We ran GFN1-xTB (tight binding) on InAl₃P₂As₂ (space group Amm2) (ε_[100] = +1.2%, uniaxial) and found that its volume is 22.7 Å³ per atom.

We ran LAK on Na₂LiFe₃O₆ (space group C2/m) (remark: doubtful: it includes the strain energy of another functional's geometry) and found that its energy of mixing from NaFeO2 and LiFeO2 in the R-3m structure is 16.16 meV/atom.

When Cs₂SrMg₂S₄ (space group C2/m) (-1.6% (001) biaxial strain) is calculated with MACE-MPA-0+D3(BJ) (machine-learned potential), the lowest optical phonon at the zone centre (negative if imaginary) is 41.54 cm⁻¹.

When CaAlGaTe₄ (space group Ama2) is calculated with DFT (PBEsol), the longitudinal speed of sound in a polycrystal is 3.220 km/s, the transverse speed of sound in a polycrystal is 1.835 km/s and the elastic Debye temperature is 194.8 K.

When AuAsSe (space group Cm) (at the lattice parameters of AuAsTe) is calculated with r²SCAN+D3(BJ) (remark: without LO-TO splitting), the top optical phonon is 257 cm⁻¹.

We ran DFT (PBEsol) on ScC₃O₆H₃ (space group R3m) and found that its lowest optical phonon at the zone centre (negative if imaginary) is 147.8 cm⁻¹, its mean electronic relative permittivity is 3.668, its long-wavelength refractive index (mean over directions) is 1.915 and its birefringence (extraordinary less ordinary index) is -0.037.

We ran DD-RSH-CAM on SrLa2Se2F4 (space group I4/mmm) and found that its calculated smallest direct gap is 2.875 eV.

When NbIrAl₂ (space group P4/mmm) is calculated with PET-OMAD-S (machine-learned potential), the bulk modulus is 178 GPa.